Computed values

SevenNet-l3i5 (machine-learned potential) run on tetragonal BaLiP [P4/nmm, no. 129] finished: polycrystalline shear modulus in the Voigt-Reuss-Hill approximation = 23.37 GPa, VRH Young's modulus = 57.57 GPa, elastic stiffness c11 = 73.57 GPa, elastic stiffness c12 = 15.54 GPa, elastic stiffness c13 = 23.31 GPa, elastic stiffness c33 = 52.14 GPa
GGA-PBEsol run on α-MgSO₄, at p = 2.5 GPa finished: polycrystalline shear modulus in the Voigt-Reuss-Hill approximation = 55.69 GPa, VRH Young's modulus = 136.7 GPa, ν_VRH = 0.227, longitudinal sound velocity v_l (polycrystalline) = 7.140 km/s, transverse sound velocity v_t of the polycrystalline aggregate = 4.242 km/s
SevenNet-0 (machine-learned potential) run on orthorhombic Mg₂ScTi₃C₂Sn₂ [Fmmm, no. 69] finished: polycrystalline shear modulus in the Voigt-Reuss-Hill approximation = 46.74 GPa, VRH Young's modulus = 125.6 GPa, highest Γ-point phonon frequency of the simulation cell = 542.6 cm⁻¹, mixing enthalpy with respect to P4/mmm MgSc₂CSn and P4/mmm MgTi₂CSn = 5.183 meV/atom, ν_VRH = 0.344, longitudinal sound velocity v_l (polycrystalline) = 6.235 km/s
PET-OMat-S (machine-learned potential) run on CdYAuGa [F-43m] finished: polycrystalline shear modulus in the Voigt-Reuss-Hill approximation = 17.33 GPa, VRH Young's modulus = 48.17 GPa, elastic stiffness c11 = 83.54 GPa, elastic stiffness c12 = 67.55 GPa, elastic stiffness c44 = 28.90 GPa, ν_VRH = 0.390
GGA-PBEsol run on K7NaSe4 [P-43m] finished: polycrystalline shear modulus in the Voigt-Reuss-Hill approximation = 8.00 GPa, VRH Young's modulus = 20.92 GPa, highest Γ-point phonon frequency of the simulation cell = 158.5 cm⁻¹, mixing enthalpy with respect to Fm-3m Na₂Se and Fm-3m K₂Se = 15.63 meV/atom, ν_VRH = 0.307, longitudinal sound velocity v_l (polycrystalline) = 3.469 km/s
GGA-PBEsol run on trigonal RhBaSbO₆ [P312, no. 149] finished: polycrystalline shear modulus in the Voigt-Reuss-Hill approximation = 36.07 GPa, VRH Young's modulus = 95.78 GPa, elastic stiffness c11 = 187.4 GPa, elastic stiffness c12 = 101.6 GPa, elastic stiffness c13 = 54.59 GPa, elastic stiffness c33 = 102.0 GPa
PET-MAD-S 1.6 (machine-learned potential) run on rhombohedral MgBaTe₂ [R3m, no. 160] finished: polycrystalline shear modulus in the Voigt-Reuss-Hill approximation = 22.01 GPa, VRH Young's modulus = 55.99 GPa, elastic stiffness c11 = 65.56 GPa, elastic stiffness c12 = 29.51 GPa, elastic stiffness c13 = 22.91 GPa, elastic stiffness c33 = 87.93 GPa
PET-OMAD-S+D3(BJ) (machine-learned potential) run on monoclinic Cu₂SbPS₈ [C2, no. 5] finished: polycrystalline shear modulus in the Voigt-Reuss-Hill approximation = 8.98 GPa, VRH Young's modulus = 23.81 GPa, highest Γ-point phonon frequency of the simulation cell = 584.7 cm⁻¹, ν_VRH = 0.326